r2SCAN+rVV10 predicts that Co3Pt2Cu7 in P2/m, No. 10 (remark: doubtful: it includes the strain energy of another functional's geometry) has a mixing energy relative to Co5Cu7 and Pt5Cu7 in the Cmmm structure of -50.62 meV/atom.